Q: What does HSE06 hybrid DFT give for La on Hf's site next to interstitial Li in monoclinic HfO2 [P21/c] (charge +1, spin 1/2, about C1 symmetry, nucleus: Hf with 7 O at 2.03 to 2.73 Å and 1 Li at 2.58 Å, 2.73 Å from the atom with the most spin) (remark: the isotropic part lacks core polarization)?
A: The hafnium-177 hyperfine interaction tensor eigenvalue closest to zero is -13.1 MHz, the ¹⁷⁷Hf HFC principal value A_ii (second largest in magnitude) is -13.5 MHz and the largest-magnitude principal value of the ¹⁷⁷Hf hyperfine tensor is -14.6 MHz.

Q: What does HSE06 hybrid DFT give for a H interstitial defect adjacent to a La-on-Hf substitution in ordered Hf₀.₅Zr₀.₅O₂ [Pc] (polar orthorhombic phase, Hf and Zr in alternate (001) planes, charge +1, spin 1/2, about C1 symmetry, nucleus: Hf with 7 O at 2.03 to 2.25 Å, 2.09 Å from the atom with the most spin) (remark: a lower, rearranged state exists; the isotropic part lacks core polarization)?
A: The hafnium-177 hyperfine interaction tensor eigenvalue closest to zero is -23.7 MHz, the ¹⁷⁷Hf HFC principal value A_ii (second largest in magnitude) is -25.3 MHz and the largest-magnitude principal value of the ¹⁷⁷Hf hyperfine tensor is -27.1 MHz.